Simulation summary

When F6MgSe (P2_1/c) is calculated with DFT (r2SCAN), the hole mass (along b) is 5.9 m_e, the hole mass (at 5° from the normal to the ab plane) is 12 m_e and the hole mass (at 5° from a) is 34 m_e.